## CHfNbS (P-3m1)
TPSS results
electronic density of states near the Fermi level (within about 0.4 eV): 0.325 states/eV per atom

## ordered WReS2.5Te1.5 (P3m1), (0001)-plane biaxial strain: -1%
revTPSS results
electronic density of states near the Fermi level (within about 0.4 eV): 0.333 states/eV per atom

## Nb4Co3Ni3Ga2 (Pm)
AM05 results
electronic density of states near the Fermi level (within about 0.4 eV): 1.181 states/eV per atom

## NbPd12Sb2Zr (I4/mmm), -0.8% [100] uniaxial strain
r²SCAN results
electronic density of states near the Fermi level (within about 0.4 eV): 0.464 states/eV per atom
elastic strain energy: 0.372 meV per atom
σ_uniaxial (tensile > 0): -0.908 GPa